{"compound": "amorphous Si3N4 with 4.3 NH2 and 4.3 NH per nm²", "system": "reaction N-H* + IiPr → N* and (IiPr·H)* (IiPr = 1,3-diisopropylimidazol-2-ylidene), 2.33 nm² cell", "method": "r2SCAN+rVV10", "remark": "one patch of a glass that a learned potential made; the slab has a lower form", "Bader charge of the reacting N atom at the transition state [e]": -2.19, "Bader charge of the reacting H atom at the transition state [e]": 0.42, "Bader charge of the reacting C atom at the transition state [e]": 0.87}